DFT results

compound & space group & theory & bulk modulus [GPa] \\
\hline
Cu$_3$NiPt & Imm2 & GGA-PBEsol & 202 \\
Al$_2$Fe$_3$Ge & P6$_3$/mmc & GGA-PBEsol & 179 \\
Rh$_2$SnTi & Immm & GGA-PBEsol & 207 \\
GaNNb$_2$ & P6$_3$/mmc & GGA-PBEsol & 190 \\
Ir2BiAsS2 & P21 & r²SCAN & 152 \\
SnSi8C & Cm & PET-MAD-S 1.6 (machine-learned potential) & 92 \\
Ba$_2$O$_9$PbSc$_4$ & R$\bar{3}$m & MACE-MPA-0+D3(BJ) (machine-learned potential) & 131 \\
Mg2CdZn2Te5 & I-4m2 & PET-OMAD-S (machine-learned potential) & 40 \\
Cu$_3$PdPt$_2$ & P4/mmm & GGA-PBEsol & 211 \\
MnNb$_8$ & I4/mmm & PET-OMat-S (machine-learned potential) & 177 \\
Al$_4$AsGaSb$_4$ & R3m & GGA-PBEsol & 55 \\
ordered Hg$_{0.2}$Zn$_{0.8}$Te & R3m & Stillinger-Weber (force field) & 50 \\
Sc4Co6InGa & P-3m1 & PET-OMat-S (machine-learned potential) & 117 \\
Al$_3$TiZr$_4$ & Fmmm & MACE-MPA-0 (machine-learned potential) & 110 \\
Co$_2$Ni$_2$Pt$_3$ & R3m & PET-OMat-S (machine-learned potential) & 212 \\
HfN$_5$TiZr$_3$ & I4mm & GGA-PBEsol & 273 \\